{"compound": "amorphous HfO2 with 6.7 OH per nm²", "system": "reaction O-H* + MoCl5 → O-MoCl4* + HCl at a full inhibitor layer of acetylacetone (enol) (bound by Hacac + OH* → C5H7O2* + H2O; 3.3 per nm²), 1.19 nm² cell, gas at 10 Pa", "method": "transition-state theory on optB88-vdW//r²SCAN+rVV10", "remark": "not checked against measurements; from a constrained structure, not a true saddle; one patch of a glass that a learned potential made; with estimated vibrations", "log10 of the probability of reaction per gas-surface collision at 400 °C": -6.9}
{"compound": "TiN(111) capped by 1 ML O in the next-layer N positions, with one in three O bearing H", "system": "reaction O-H* + Zr(NMe2)4 → O-Zr(NMe2)3* + HNMe2 (with further changes of bonds; Zr(NMe2)4 = tetrakis(dimethylamido)zirconium), supercell area 0.93 nm², p_gas = 10 Pa", "method": "transition-state theory on rev-vdW-DF2//r²SCAN+rVV10", "remark": "this method missed its lab check on sticking probabilities; a lower, reacted state exists; an upper limit; no saddle was found", "log10 of the probability of reaction per gas-surface collision at 250 °C": 0.0}
{"compound": "amorphous SiO2 with adsorbed O-Co(CO)2* (OH density 4.1 per nm²) from the reaction of CpCo(CO)2 with O-H* that releases cyclopentadiene", "system": "reaction Co(CO)2* + H2 → Co(CO)(H2)* + CO, supercell area 1.45 nm², p_gas = 10 Pa", "method": "transition-state theory on HSE06-D3(BJ)//r²SCAN+rVV10", "remark": "not checked against measurements; a lower path may exist; no saddle was found; one patch of a glass that a learned potential made; the precursor's own reaction is doubtful; the slab has a lower form", "log10 of the probability of reaction per gas-surface collision at 250 °C": -10.8}
{"compound": "H/Si(110) (1 H on each first-layer Si)", "system": "reaction Si-H* + Hf(NEtMe)4 → Si-Hf(NEtMe)3* + HNEtMe (Hf(NEtMe)4 = tetrakis(ethylmethylamido)hafnium), supercell area 1.25 nm², p_gas = 10 Pa", "method": "transition-state theory on rev-vdW-DF2//r²SCAN+rVV10", "remark": "this method missed its lab check on sticking probabilities; a higher saddle may lie on the way", "log10 of the probability of reaction per gas-surface collision at 250 °C": -7.4}
{"compound": "wz-CoO(0001) with 5.7 bridging OH nm⁻², as a model of the native oxide on cobalt", "system": "reaction C4H9S* + H2 → BuSH + H* at a full inhibitor layer of butanethiol (bound by BuSH + OH* → C4H9S* + H2O; 5.7 per nm²), supercell area 1.40 nm², p_gas = 10 Pa", "method": "transition-state theory on r²SCAN+rVV10", "remark": "this method missed its lab check on layers' densities and losses; a higher saddle may lie on the way; an unconfirmed saddle; the reference surface relaxed to a lower form; the surface rearranged as it relaxed", "log10 of the probability of reaction per gas-surface collision at 250 °C": -14.8}
{"compound": "clean Co(0001)", "system": "reaction [C3H9O3Si]* + MoCl5 → Cl* + [C3H9O3Si]MoCl4* at a full inhibitor layer of trimethoxy(propyl)silane (bound by Si(nPr)(OMe)3 → SiC6H15O3* + ½ H2; 1.4 per nm²), less one molecule per cell,, supercell area 1.47 nm², p_gas = 10 Pa", "method": "transition-state theory on r²SCAN+rVV10", "remark": "not checked against measurements; a higher saddle may lie on the way; an upper limit; with estimated vibrations", "log10 of the probability of reaction per gas-surface collision at 400 °C": 0.0}
{"compound": "amorphous TiO2 with 4.1 OH per nm²", "system": "reaction O-H* + Ru(EtCp)(dmpd) → O-Ru(EtCp)* + Hdmpd (Ru(EtCp)(dmpd) = (2,4-dimethylpentadienyl)(ethylcyclopentadienyl)ruthenium), 1.46 nm² cell, gas at 10 Pa", "method": "transition-state theory on rev-vdW-DF2//r²SCAN+rVV10", "remark": "this method missed its lab check on sticking probabilities; a lower path may exist; one patch of a glass that a learned potential made", "log10 of the probability of reaction per gas-surface collision at 250 °C": -3.1}
{"compound": "bare C54-TiSi2(001)", "system": "reaction MoO2Cl2 → MoO2Cl* + Cl* at a full inhibitor layer of butylphosphonic acid (bound by BuPO3H2 → PC4H10O3* + H*; 3.8 per nm²), less one molecule per cell,, 1.57 nm² cell, gas at 10 Pa", "method": "transition-state theory on optB88-vdW//r²SCAN+rVV10", "remark": "not checked against measurements; from a constrained structure, not a true saddle; no saddle was found; the slab has a lower form; with estimated vibrations", "log10 of the probability of reaction per gas-surface collision at 400 °C": 0.0}
{"compound": "θ-TaN(0001), with a full layer of NH in the places of the next N", "system": "reaction N-H* + MoO2Cl2 → N-MoO2Cl* + HCl, 0.89 nm² cell, gas at 10 Pa", "method": "transition-state theory on r²SCAN+rVV10", "remark": "this method missed its lab check on sticking probabilities; its electronic state is in doubt; with estimated vibrations", "log10 of the probability of reaction per gas-surface collision at 250 °C": -6.0}
{"compound": "amorphous Si3N4 with 4.3 NH2 and 4.3 NH per nm²", "system": "reaction [C5H7O2]* + Ru(cymene)(chd) → [C5H7O2]Ru(cymene)* + chd (Ru(cymene)(chd) = (1,3-cyclohexadiene)(p-cymene)ruthenium) at a full inhibitor layer of acetylacetone (enol) (bound by Hacac + NH2* → C5H7O2* + NH3; 3.4 per nm²), 1.16 nm² cell, gas at 10 Pa", "method": "transition-state theory on rev-vdW-DF2//r²SCAN+rVV10", "remark": "not checked against measurements; its edge-sharing tetrahedra may be unusually reactive; no saddle was found; one patch of a glass that a learned potential made; the products lie above the transition state; the slab has a lower form; with estimated vibrations", "log10 of the probability of reaction per gas-surface collision at 250 °C": -22.2}
{"compound": "amorphous WO3 with 4.1 OH per nm² (a model of tungsten's native oxide), carrying the product of O-H* + Mo(MeCp)(CO)2(NO) → O-Mo(CO)2(NO)* + MeCpH", "system": "reaction Mo(CO)2(NO)* + H2 → Mo(CO)(NO)(H2)* + CO, supercell area 1.46 nm², p_gas = 10 Pa", "method": "transition-state theory on HSE06-D3(BJ)//r²SCAN+rVV10", "remark": "not checked against measurements; an approximate top, which may be no true saddle; one patch of a glass that a learned potential made; the precursor's own reaction is doubtful", "log10 of the probability of reaction per gas-surface collision at 250 °C": -11.9}
{"compound": "hydroxylated h-La2O3(0001) with 10.0 OH nm⁻²", "system": "reaction [C4H9S]* + MoCl5 → Cl* + [C4H9S]MoCl4 at a full inhibitor layer of butanethiol (bound by BuSH + OH* → C4H9S* + H2O; 5.8 per nm²), supercell area 1.20 nm², p_gas = 10 Pa", "method": "transition-state theory on HSE06-D3(BJ)//r²SCAN+rVV10", "remark": "not checked against measurements; a higher saddle may lie on the way; an unconfirmed saddle; the slab has a lower form; the surface has many forms, and lower ones may exist; with estimated vibrations", "log10 of the probability of reaction per gas-surface collision at 400 °C": -20.4}
{"compound": "clean Pt(111)", "system": "reaction C4H7O* + H2 → butanal + H* at a full inhibitor layer of butanal (bound by butanal → C4H7O* + ½ H2; 5.4 per nm²), supercell area 1.67 nm², p_gas = 10 Pa", "method": "transition-state theory on rev-vdW-DF2//r²SCAN+rVV10", "remark": "r2SCAN+rVV10 missed its lab check on layers' densities and losses; a barrierless path may exist; a higher saddle may lie on the way; an unconfirmed saddle", "log10 of the probability of reaction per gas-surface collision at 250 °C": -8.7}
{"compound": "clean Mo(110)", "system": "reaction MoCl5 → MoCl4* + Cl* at a full inhibitor layer of iodoethane (bound by EtI → C2H5* + I*; 2.6 per nm²), less one molecule per cell,, supercell area 1.54 nm², p_gas = 10 Pa", "method": "transition-state theory on optB88-vdW//r²SCAN+rVV10", "remark": "not checked against measurements; an upper limit; the inhibitors move aside, over an unknown barrier; with estimated vibrations", "log10 of the probability of reaction per gas-surface collision at 400 °C": 0.0}
{"compound": "clean W(110)", "system": "reaction Si2Cl6 → Si(SiCl3)Cl2* + Cl* at a full inhibitor layer of (dimethylamino)trimethylsilane (bound by SiMe3(NMe2) → SiC5H14N* + ½ H2; 2.0 per nm²), supercell area 1.48 nm², p_gas = 10 Pa", "method": "transition-state theory on optB88-vdW//r²SCAN+rVV10", "remark": "not checked against measurements; from a constrained structure, not a true saddle; the inhibitors move aside, over an unknown barrier; the top may be a constrained point on the way into the layer; with estimated vibrations", "log10 of the probability of reaction per gas-surface collision at 400 °C": -7.5}
{"compound": "clean Cu(110)", "system": "reaction MoO2Cl2 → MoO2Cl* + Cl*, supercell area 1.08 nm², p_gas = 10 Pa", "method": "transition-state theory on r²SCAN+rVV10", "remark": "this method missed its lab check on sticking probabilities; an upper limit; no saddle was found", "log10 of the probability of reaction per gas-surface collision at 250 °C": 0.0}
{"compound": "amorphous MoO3 with 4.1 OH per nm² (a model of molybdenum's native oxide), carrying the product of O-H* + MoOF4 → O-MoOF3* + HF", "system": "reaction MoOF3* + H2 → MoHOF2* + HF, 1.46 nm² cell, gas at 10 Pa", "method": "transition-state theory on rev-vdW-DF2//r²SCAN+rVV10", "remark": "not checked against measurements; from a constrained structure, not a true saddle; one patch of a glass that a learned potential made; the precursor's own reaction is doubtful; with estimated vibrations", "log10 of the probability of reaction per gas-surface collision at 250 °C": -14.7}
{"compound": "pristine NiAl(110)", "system": "reaction [C4H9S]* + MoO2Cl2 → Cl* + [C4H9S]MoO2Cl at a full inhibitor layer of butanethiol (bound by BuSH → C4H9S* + ½ H2; 6.5 per nm²), less one molecule per cell,, supercell area 0.92 nm², p_gas = 10 Pa", "method": "transition-state theory on rev-vdW-DF2//r²SCAN+rVV10", "remark": "not checked against measurements; from a constrained structure, not a true saddle; the products lie above the transition state; the reference layer relaxed to a lower form; the top may be a constrained point on the way into the layer; with estimated vibrations", "log10 of the probability of reaction per gas-surface collision at 400 °C": -2.6}
{"compound": "W-terminated WC(0001), bare", "system": "reaction Mo(CO)6 → MoC4O4* + CO* + CO*, supercell area 0.88 nm², p_gas = 10 Pa", "method": "transition-state theory on optB88-vdW//r²SCAN+rVV10", "remark": "r2SCAN+rVV10 missed its lab check on sticking probabilities; a higher saddle may lie on the way; an upper limit; no saddle was found", "log10 of the probability of reaction per gas-surface collision at 250 °C": 0.0}
{"compound": "rutile SnO2(110) bearing 4.7 on-top (terminal) OH and 4.7 bridging OH per square nanometre", "system": "reaction O-H* + Hf(NMe2)4 → O-Hf(NMe2)3* + HNMe2 (Hf(NMe2)4 = tetrakis(dimethylamido)hafnium), supercell area 1.29 nm², p_gas = 10 Pa", "method": "transition-state theory on optB88-vdW//r²SCAN+rVV10", "remark": "r2SCAN+rVV10 missed its lab check on sticking probabilities; a lower, reacted state exists; an upper limit; no saddle was found; sensitive to the slab's thickness", "log10 of the probability of reaction per gas-surface collision at 250 °C": 0.0}
{"compound": "a-Al2O3 with a surface OH coverage of 7.2 per nm²", "system": "reaction O-H* + Si(nPr)Cl3 → O-Si(nPr)Cl2* + HCl (Si(nPr)Cl3 = trichloro(propyl)silane), supercell area 1.11 nm², p_gas = 10 Pa", "method": "transition-state theory on HSE06-D3(BJ)//r²SCAN+rVV10", "remark": "r2SCAN+rVV10 missed its lab check on sticking probabilities; a lower path may exist; an adduct forms first, over the path's highest saddle; one patch of a glass that a learned potential made; other bonds change too; the slab has a lower form", "log10 of the probability of reaction per gas-surface collision at 250 °C": -0.9}
{"compound": "amorphous Ta2O5 with 4.7 OH per nm², carrying the product of O-H* + Ru(acac)3 → O-Ru(acac)2* + Hacac", "system": "reaction Ru(acac)2* + H2 → RuH(acac)* + Hacac, 1.27 nm² cell, gas at 10 Pa", "method": "transition-state theory on r²SCAN+rVV10", "remark": "not checked against measurements; a higher saddle may lie on the way; a structure isn't fully relaxed; an unconfirmed saddle; from a constrained structure, not a true saddle; one patch of a glass that a learned potential made; the slab has a lower form", "log10 of the probability of reaction per gas-surface collision at 250 °C": -9.9}
{"compound": "amorphous-like RuO2 layer on Ru(0001) with 3.8 surface OH per nm² (modelling Ru's native oxide)", "system": "reaction [C4H9S]* + Hf(NMe2)4 → NMe2* + [C4H9S]Hf(NMe2)3 (Hf(NMe2)4 = tetrakis(dimethylamido)hafnium) at a full inhibitor layer of butanethiol (bound by BuSH + OH* → C4H9S* + H2O; 3.8 per nm²), less one molecule per cell,, supercell area 1.57 nm², p_gas = 10 Pa", "method": "transition-state theory on r²SCAN+rVV10", "remark": "not checked against measurements; from a constrained structure, not a true saddle; its electronic state is in doubt; one patch of a glass that a learned potential made; the reference layer relaxed to a lower form; the true top may be higher; with estimated vibrations", "log10 of the probability of reaction per gas-surface collision at 250 °C": -9.7}
{"compound": "bare Ru(0001)", "system": "reaction TiCl4 → TiCl4* (between the inhibitors) at a full inhibitor layer of bis(dimethylamino)dimethylsilane (bound by SiMe2(NMe2)2 → SiC6H17N2* + ½ H2; 1.9 per nm²), 1.57 nm² cell, gas at 10 Pa", "method": "transition-state theory on rev-vdW-DF2//r²SCAN+rVV10", "remark": "not checked against measurements; from a constrained structure, not a true saddle; the inhibitors move aside, over an unknown barrier; the top may be a constrained point on the way into the layer; with estimated vibrations", "log10 of the probability of reaction per gas-surface collision at 250 °C": -1.1}